Simulation summary

ZrCuSiAs-type AsLaMnO, double counting: following, kelvin: 600
functional: PBEsol+DMFT at 600 K, paramagnetic
paramagnet's gap by DMFT: 0.8 eV
paramagnet's largest lasting local moment along one axis by DMFT: 4.5 μB
largest instantaneous local moment along one axis by DMFT: 4.55 μB
lab value: AsLaMnO (P4/nmm): band gap = 1.0 eV (approximate)

NaMn2GaO4 (I-42m), double counting: following, kelvin: 600
functional: PBEsol+DMFT at 600 K, paramagnetic
paramagnet's gap by DMFT: 2.8 eV
paramagnet's largest lasting local moment along one axis by DMFT: 4.8 μB
largest instantaneous local moment along one axis by DMFT: 4.83 μB